Computed values

PET-OMat-S (machine-learned potential) run on NiAg2Co2 [I4mm] finished: Voigt–Reuss–Hill shear modulus = 44.80 GPa, Young's modulus (Voigt–Reuss–Hill average) = 120.7 GPa, single-crystal elastic constant C11 = 208.2 GPa, single-crystal elastic constant C12 = 71.44 GPa, single-crystal elastic constant C13 = 116.2 GPa, single-crystal elastic constant C33 = 157.2 GPa
DFT-r2SCAN run on PbTaNbO6 [P-1], P-1 order with 67% unlike pairs finished: cell volume per atom = 15 A^3/atom
DFT-PBEsol run on RuGd3O7 [Cmcm], (010) biaxial strain, ε_∥ = -2.25%, ε_⊥ = 0 finished: magnetization M = 2.2 μB per atom
DFT (LDA) run on Ga6AlN2Sb5 [Cm] finished: calculated band gap = 0.0 eV